DFT results

1. interstitial H in non-crystalline In2O3, 180-atom supercell, sample 2: HISS (remark: a learned potential made the glass; not checked against measurements) E_CBM − ε(+1/-1) for the lowest-energy site at each q (hydride only at q = -1) -1.09 eV, depth of the thermodynamic transition level ε(+1/-1) below the CBM, using the most stable site for each charge -1.04 eV
2. amorphous SiO2 with 4.1 OH per nm², reaction O-H* + Ru(EtCp)2 → O-Ru(EtCp)* + EtCpH (Ru(EtCp)2 = bis(ethylcyclopentadienyl)ruthenium) at a full inhibitor layer of butanoic acid (bound by nPrCOOH + OH* → C4H7O2* + H2O; 3.4 per nm²), less one molecule per cell,, 1.45 nm² cell: optB88-vdW//r2SCAN+rVV10 (remark: not checked against measurements; one patch of a glass that a learned potential made; the separated products may be too high; the slab has a lower form) reaction energy between isolated reactants and isolated products 1.34 eV
3. H-covered GaN(0001)-2×2 with N adatoms, reaction CH3(g) + H* → CH4(g) (abstraction by a radical) at a surface N adatom, 1.05 nm² cell: r2SCAN+rVV10 ZPE correction to the apparent activation barrier, measured from the separated reactants -0.03 eV, ZPE(separated products) − ZPE(separated reactants) 0.09 eV
4. decomposition of chemisorbed or physisorbed CH3C(CH)CH2 to surface-bound CH3C(CH)CH and H on Al/Sc-terminated Al3Sc(111): harmonic transition-state theory on r2SCAN+rVV10//rev-vdW-DF2 (remark: the same calculation in rev-vdW-DF2 missed its lab check on barriers) lg(k_fwd/s⁻¹) at 200 °C 9.3, lg(k_fwd/s⁻¹) at 300 °C 10.0, lg(k_fwd/s⁻¹) at 400 °C 10.5, log₁₀(k_−1/s⁻¹), reverse step, per site with θ = 1 for each reacting adsorbate, T = 300 °C 4.6
5. reaction Mo(N(CH3)2)3* → Mo(N(CH3)2)2* + N(CH3)2* on Mo(321): optB88-vdW//rev-vdW-DF2 (remark: the same calculation in rev-vdW-DF2 missed its lab check) E_a from the adsorbed reactant 0.02 eV
6. Si27C18O45H54 supercell representing low-k OSG (SiCOH) with 2 terminal methyls per 3 Si, reaction Si-CH3 + HCl → Si-Cl + CH4 of one molecule with one Si-CH3 bond, a single 1.85 Å bond, picked for its low product energy, between the attacked Si (bound to 3 O, 1 C) and the leaving C (bound to 3 H, 1 Si, angles to the bond 111°, 111°, 111°): r2SCAN on r2SCAN+rVV10 geometries (remark: not checked against measurements; the glass is a bond-switching model) pre-reactive complex energy relative to the separated reactants (free molecule and empty glass) -0.06 eV
7. polar orthorhombic (Pca21) ZrO2 with Zn on 3.12% of the cation sites and compensating vacancies on 1.56% of the O sites, (001) film at -2% biaxial strain, one quasi-random Zr31ZnO63 cell: DFT-r2SCAN (remark: not checked against measurements) a-axis length 5.174 Å, unit-cell edge b 4.968 Å, c-axis lattice parameter 5.175 Å
8. a regular Hf-O bond near the interface of amorphous HfO2 on amorphous In2O3, 1.5 Å into the amorphous HfO2 from interface 2, total charge 0, reaction: among the atoms of Hf-O + H2, a step that breaks In-O, In-O, In-O, In-O, In-O, O-Hf and H-H and forms In-O, In-O, In-O, In-O, In-O, In-O, In-O, O-H and O-H: r2SCAN+rVV10 (remark: one path at one site in one model; an end point may not be fully relaxed; may include a change elsewhere in the stack; not checked against measurements) relative energy of the initial state (zero: separated neutral site and H2 gas molecule) 0.48 eV
9. reaction CH3O* → HCHO* + H* on Si-terminated ZrSi2(021) (axes c < a < b): rev-vdW-DF2 stretched C-H bond length in the TS geometry (bond breaking) 1.76 Å, ν‡ (magnitude of the imaginary frequency, fixed slab) 513 cm⁻¹, q_ads(TS), net Bader charge -1.41 e, zero-point energy correction to the forward activation energy -0.20 eV
10. gas-phase reaction MgMe2 + NH3 → MgMe(NH2) + CH4: ωB97M(2)//PBE0-D3(BJ) (remark: not checked against measurements; the barrier from the reactants' complex may be much higher) single-step enthalpy barrier at 298 K from separated reactants 19.1 kJ/mol
11. reaction 2 Ni(PF3)4(g) + SiH3N(CH3)2(g) → Ni2Si(s) + 8 PF3(g) + CH3NCH2(g) + 2 H2(g): CCSD(T) with measured sublimation enthalpies and rev-vdW-DF2's formation energy of the solid enthalpy of reaction at 298 K 3.19 eV
12. Si(CH3)3(OCH3)···Si(OH)(CH3)(OSiH3)2 pre-reactive complex leading to Si(CH3)(OSiH3)2(OSi(CH3)3) + CH3OH in the gas phase, singlet; second reactant: a molecular model of a silanol beside a methyl; surface modeled: a low-k organosilicate: PW6B95-D3(BJ)//ωB97X-D3(BJ) (remark: not checked against measurements) ΔH(298 K) relative to separated reactants -39.6 kJ/mol